compound	space group	case	method	remark	result
SrBiSe2F	P4/nmm, no. 129	-	r²SCAN+D3(BJ)	-	electron band mass 0.15 m0
Ca2Zn4AlGe3	P-4m2, no. 115	Ni dopant on a Zn site (site 3 of 3), 1 in 16	HSE	-	DOS near EF (about ±0.4 eV) 0.169 states/eV per atom
Ag2CdGeTe4	I-4, no. 82	-	B1WC	doubtful	calculated widest gap in the density of states around EF 0.734 eV
sodium metathioborate (NaBS2)	R-3c, no. 167	As dopant on a S site (2-fold site), 1 in 24	r²SCAN	-	calculated widest gap in the density of states around EF 2.050 eV; calculated electronic gap between occupied and empty levels 0.651 eV
MgV2O4	I41/amd, no. 141	Au dopant on a vanadium site, 1 in 8	DFT-LDA	-	DOS near EF (about ±0.4 eV) 0.694 states/eV per atom; spin polarization P close to the Fermi level -0.07 %; total spin moment ms of the cell 0.903 μ_B; largest atomic spin magnetic moment 1.436 μ_B
Sr2Ti2As2OF2	I4/mmm	Mn substituting for Ti, 25% Mn	GGA-PBEsol	-	a-axis length 3.987 Å; c 19.27 Å; mean dopant–neighbour distance over the 2 closest atoms 1.968 Å; relative change in mean atomic volume -1.210 %
CrTiCN(110)	P4mm, no. 99	10.4 Å film	GGA-PBEsol	doubtful	work function Φ 3.95 eV
VMn2As	Fm-3m, no. 225	P dopant on an As site, 1 in 8	GGA-PBEsol	-	energy of substitution -1.06 eV
IrSnS4	C2/m, no. 12	isolated sheet, 1 layer	r²SCAN+D3(BJ)	-	work function Φ 6.51 eV
Pt4NiPd3Au4Ga4	I4mm, no. 107	-	GGA-PBEsol	-	ΔHf -0.38 eV per atom
Ba2LaTaO6	R-3	Bi substituting for Ba, 1 in 6	r²SCAN	-	total spin moment ms of the cell 1 μ_B; largest atomic spin magnetic moment 0.255 μ_B
Te2Se	P63mc, no. 186	isolated sheet, 4 layers	HISS+SOC	-	calculated band-gap energy 0.00 eV
Ca2Ir2RuAu	C2/m	-	GGA-PBEsol	-	DOS near EF (about ±0.4 eV) 0.856 states/eV per atom; G_VRH 60.73 GPa; isotropic Young's modulus in the Voigt–Reuss–Hill (VRH) scheme 161.2 GPa; ν_VRH 0.327; polycrystalline longitudinal sound velocity 4.489 km s⁻¹; shear sound speed (polycrystalline) 2.276 km s⁻¹
ordered PbS0.5Te0.5	R-3m, no. 166	neutral Pb on the Te site, 32-atom cell, from the pure elements	MS-B86bl	doubtful: it includes the strain energy of another functional's geometry	formation energy 2.35 eV
Pd3Cu4	R-3, no. 148	-	MS-B86bl	doubtful: the average over energy may be far from the value at the Fermi level itself, and can even change the other way	DOS near EF (about ±0.4 eV) 0.658 states/eV per atom
RbK2I3(10-10)	P-3m1, no. 164	13.1 Å film	HSE03	-	ionisation energy 5.24 eV